Formula & Space group & System & Theory & Result \\
\hline
m-hafnium oxide & - & Co$_\text{i}$, charge +3, spin 1, about Ci symmetry, nucleus: O with 4 Hf at 2.15 to 2.27 Å, 2.58 Å from the atom with the most spin, mean of 2 alike & DD-PBE0 on HSE06 geometries & a$_{iso}$(¹⁷O) -8.31 MHz; ¹⁷O anisotropic HFCC A$_{aniso}$ (A∥ = A$_{iso}$ + 2A_aniso) -3.79 MHz; Voronoi atomic spin population ρ 0.038 electrons \\
wurtzite zinc oxide & P6$_{3}$mc, no. 186 & V$_\text{Zn}$, charge -1, spin 1/2, about Cs symmetry, nucleus: O with 4 Zn at 1.96 to 1.99 Å, 3.01 Å from the atom with the most spin, mean of 2 alike & DFT-HSE06 & a$_{iso}$(¹⁷O) -3.91 MHz; ¹⁷O anisotropic HFCC A$_{aniso}$ (A∥ = A$_{iso}$ + 2A_aniso) -5.59 MHz; e²qQ/h for ¹⁷O -0.54 MHz; EFG asymmetry (V$_{xx}$ − V$_{yy}$)/V$_{zz}$ 0.40; Voronoi atomic spin population ρ 0.030 electrons; s-orbital spin population in the atom's PAW sphere 0.001 electrons \\